Computed values

InSbO4 (Cmcm) / HSE / computed electronic band gap 2.6 eV
AgPAsN (C2), C2-ordered, unlike-pair fraction 50% / GGA-PBEsol / E_f 0.1 eV atom⁻¹
Mg2HfPO6 (R3) / GGA-PBEsol / E_f -2.6 eV atom⁻¹
KYIn2I6 (R3) / HSE / computed smallest direct gap 3.401 eV / hole effective mass mh* harmonically averaged over directions 0.956 m0